Simulation summary

With r²SCAN, we obtain for c-Ge (Fd-3m) at a substitutional Te doping level of 2.0×10²⁰ cm⁻³ (atomic fraction 0.463%) (periodic dopants in charge state q = 0, undoped lattice parameters from r2SCAN, w/o SOC, CB edge taken as Ec(L)) (remark: not checked against measurements; its carriers are neither clearly free nor bound) a dopant scattering potential for electrons (rms matrix element times cell volume, between states 1.11 Å⁻¹ apart and 0.03 eV from the band edge) of 160 eV Å³.